First-principles data

| Crystal | Space group | Theory | Result |
|---|---|---|---|
| Ca2MgP2 | P21/c | r2SCAN meta-GGA | theoretical density 2.36 g/cm³; formation energy with respect to competing phases 45 meV per atom; E_coh per atom 3.73 eV/atom |
| AgInI2 | I4/mcm, no. 140 | r2SCAN+rVV10 | theoretical density 6.09 g/cm³; formation energy with respect to competing phases 52 meV per atom; E_coh per atom 2.57 eV/atom |
| Hf5NiSb3 | P6_3/mcm, no. 193 | r2SCAN meta-GGA | theoretical density 12.17 g/cm³; formation energy with respect to competing phases 11 meV per atom; E_coh per atom 5.48 eV/atom; N(E_F) 0.60 per eV per atom |
| LiAsF6 | R-3 | r2SCAN meta-GGA | theoretical density 3.53 g/cm³; formation energy with respect to competing phases -133 meV per atom; E_coh per atom 3.80 eV/atom |